Calculated properties

crystal, case, theory, remark, Rice-Wang change in the work of separation per solute atom (negative if embrittling) (solute at its most stable site on either fracture surface) [eV], change in the work of separation per area (solute at its most stable site on either fracture surface) [J/m²], free-surface segregation energy from an interstitial site in bulk WSi2 (negative if bound) (solute at its most stable site on either fracture surface) [eV]
C11b-WSi2 (112)[1-10] STGB with interstitial O, one solute atom per 0.82 nm², DFT (r2SCAN), not checked against measurements, -2.95, -0.58, -4.97